Calculated properties

GePbPt4Sn2Zr4 (space group Cm) by r2SCAN+rVV10 (remark: doubtful: it includes the strain energy of another functional's geometry) -> energy of mixing from Zr2Pt2GeSn and Zr2Pt2PbSn in the R3m structure 3.360 meV/atom